Calculated properties

rev-vdW-DF2 predicts that CH3CH2I(ads) → CH2CH2I(ads) + H(ads) on Ru(0001) at a Cl precoverage of 5.9 nm⁻² (1.02 nm² of surface per periodic cell) (remark: the barrier may be too high, as the path starts above the reactants' lowest state) has a length of the breaking C-H bond in the transition state of 1.59 angstrom, a magnitude of the TS imaginary frequency with the slab atoms held fixed of 897 cm-1, a Bader charge on the adsorbate in the transition state (net) of 0.06 e and a ΔZPE‡ (forward) of -0.16 eV.

r2SCAN+rVV10 on rescaled PBEsol geometries predicts that the solute Mn on the (110) surface of W (Im-3m) (unreconstructed, with the step along [1-11], on the vicinal (5 4 -1) surface with terraces 11.6 Å wide, one Mn per 8.2 Å of step, with Mn in place of a top-layer W atom in the terrace's middle) (remark: relaxed with another moment than this method's) has a μ(Mn) of 3.4 μB.

r²SCAN gives an As vacancy in the interfacial region between HfO2 and the Ga-terminated GaAs(001) substrate (depth 7.6 Å into GaAs from interface 1 (top cation-terminated GaAs(001)/HfO2 interface), bonded to 4 Ga) (remark: one site in one model; one charge is only metastable; the same calculation in HSE06 missed its lab check) a +3/+2 CTL relative to the GaAs VBM of -0.25 eV, a +3/+1 CTL relative to the GaAs VBM of -0.43 eV and a +2/+1 CTL relative to the GaAs VBM of -0.61 eV.

PBE0-D3(BJ)/SMD//B3LYP-D4 with 12 explicit outer waters gives the aqueous half-reaction [Fe(CN)2(H2O)4]⁺ + e⁻ ⇌ [Fe(CN)2(H2O)4] (ligand, in any protonation state: cyanide) (remark: the method's mean absolute error on like measurements is 0.19 V) a standard half-cell reduction potential versus SHE of 1.11 V.

HSE06 ΔSCF on r2SCAN geometries gives the O_i-Mg_Si associate in 4H-silicon carbide (4H polytype, charge 0, on the C site with 4 Si at 1.88 to 1.90 Å and the Si site with 4 C at 1.88 to 1.89 Å, atom: O with 1 C at 1.32 Å, 1 Si at 1.67 Å and 1 Mg at 1.97 Å, part of the defect) (remark: such values missed their lab check; less sure, as charge may have moved towards the hole) an O 1s binding energy minus that of oxygen substituting for carbon in charge state +2 of -0.93 eV.

a mean-field microkinetic model on RPBE//rev-vdW-DF2 (worse than guessing on published processes) predicts that thermal ALD of iridium films on Ir(100) from the β-diketonate precursor Ir(acac)(CO)2 with Si2H6 as the second reactant (doses: 10 Pa for 2 s then 100 Pa for 10 s, with 5 s purges, acac: acetylacetonate) (remark: this model missed its lab check; the model has no sink for the precursor's carbon, so any that stays limits growth; no growth of Ir, with solid Ir3Si4 favoured; that may be false, as this functional puts deposition too far uphill) has a net growth per cycle of iridium at a deposition temperature of 200 °C of 0.00 atoms/nm², a net growth per cycle of iridium at a deposition temperature of 300 °C of 0.00 atoms/nm² and a net growth per cycle of iridium at a deposition temperature of 400 °C of 0.00 atoms/nm².

r2SCAN molecular dynamics predicts that the recoil ejection of S2MoF3 from the surface of monolayer of MoS2 to which 2.9 F per nm² have been added (single trajectory, recoil energy 4.113 eV, whole S2MoF3 group kicked along the outward surface normal, 2 S–Mo bonds to the surface, group's S atom 3.93 Å below the topmost atom, 1.40 nm² cell, 0 K) has a restoring force on the S2MoF3 group at t = 27.66 fs of 2.04 eV/Å, a restoring force on the S2MoF3 group at t = 60.35 fs of 2.24 eV/Å, a restoring force on the S2MoF3 group at t = 99.58 fs of 1.97 eV/Å and a restoring force on the S2MoF3 group at t = 158.42 fs of 0.26 eV/Å.

PBE0-D3(BJ) on r2SCAN+rVV10 geometries predicts that the reaction Zn-O + H2S → Zn-SH + H-O of one molecule with one Zn-O bond in InGaZnO4 in the amorphous state (representative site with a 1.92 Å Zn–O bond, target Zn bound to 4 O, leaving O bound to 1 Ga, 1 Zn and 1 In inclined at 110° and 113° to the bond) (remark: not checked against measurements; a learned potential made the glass; other bonds change too; the search is unsure in glasses with a metal) has an energy of the pre-reaction complex relative to the gas-phase molecule and the bare glass of 3.70 eV.

DD-RSH-CAM gives As_Mg in Mg1 Se2 Zn1 (P-4m2) (ordered alloy) a FWHM at 300 K of the luminescence from hole capture by a centre of charge 0 of 0.55 eV.

HSE06-D3(BJ)//r2SCAN+rVV10 gives the reaction O-ZrCl3* + H2O → O-ZrCl2(OH)* + HCl (co-reactant's ligand exchange; following O-H* + ZrCl4 → O-ZrCl3* + HCl; the grafted Zr is bonded to two O and one OH of the surface) on hydroxylated monoclinic HfO2 (-111) with terminal and bridging OH densities of 2.3 and 2.3 nm⁻² respectively (calculated in a cell of 1.31 square nanometers) a calculated energy gap of the unreacted thin slab including surface states of 5.79 eV, an E_HOMO − E_vac of the slab before the reaction step of -8.49 eV, a vacuum-referenced LUMO level of the slab prior to the reaction of -2.70 eV, a calculated electronic gap of the thin slab model with its surface states following the reaction and release of any volatile product of 5.86 eV, a post-reaction HOMO level of the slab relative to E_vac (any gaseous by-product removed) of -7.81 eV and a lowest unoccupied eigenvalue of the final-state slab (E_vac = 0, any gas-phase product removed) of -1.95 eV.

RPBE at r2SCAN's lattice predicts that the Mn_Ga-B_Ga associate in alpha-gallium nitride (charge +2, Cs symmetry, local vibrational mode: the 3rd highest of 8 found about its light atoms, mostly of atoms other than the defect's B) has a harm. freq. of 793 cm-1.

PBE0-D3(BJ) on r2SCAN+rVV10 geometries predicts that the reaction Si-H + CH3OH → Si-OCH3 + H2 of one molecule with one Si-H bond in a-Si:H with 10 at.% H (H12Si108 model) (one 1.5 Å Si–H bond picked for a low transition state, attacked Si bonded to H at 1.50 Å and Si at 2.32, 2.36 and 2.37 Å, leaving H bonded to 1 Si) (remark: barely checked against measurements; a learned potential made the glass; some cells of the glass have a lower form; probably about 0.2 eV too low, to judge by coupled cluster on molecules) has a transition-state energy relative to the gas-phase molecule and pristine glass of 1.25 eV.

PW6B95-D3(BJ)//ωB97X-D3(BJ) predicts that Sc(N(CH3)2)3 + Al(CH3)3 → Sc(N(CH3)2)2(CH3) + Al(N(CH3)2)(CH3)2 (gas phase) (remark: not checked against measurements) has a ΔrH(298 K) of 15.8 kJ mol⁻¹.

r2SCAN with HSE06 band edges predicts that Co_i in zinc orthostannate (Zn2SnO4) (P4122) (remark: a lower state may be missing; a charge may not be stable; an unsure finite-size correction; the carriers may be the host's own; the guest may have taken a host atom's site) has a 0–0 transition energy for electron capture starting from charge state +4 of 3.06 eV, a lattice reorganization energy λ (e⁻ capture, initial q = +4) of 0.52 eV, an avg. phonon energy (e⁻ capture at q = +4) of 66 meV, a lower-bound estimate of the Huang–Rhys parameter S for electron trapping in charge state +4 of 7.8, a classical electron capture barrier for charge state +4 of 3.12 eV and a full width at half maximum of the emission band at 300 K for electron capture at charge +4 of 0.47 eV.

dielectric-dependent range-separated hybrid r2SCAN gives Mo_int inside the layer in free-standing MoSi2N4 monolayer (remark: a charge is only barely stable; such values missed their lab check) a (+2/+1) double donor level above the valence band of 0.11 eV, a (+2/+1) double donor level below the conduction band of 2.74 eV and a vacuum-referenced (+2/+1) charge transition level of -5.92 eV.

HSE06 on r2SCAN geometries predicts that zirconium replacing silicon at the Shockley partial of 30° character in silicon (Si) (Fd-3m) (Burgers vector 1/6⟨112⟩, line along ⟨110⟩, glide plane (111), core structure: glide set, with its core atoms paired along the line, one defect per 15.4 Å of line) (remark: the same calculation in r2SCAN missed its lab check) has a binding energy to the dislocation in charge state 0 (positive = attractive) of 1.17 eV.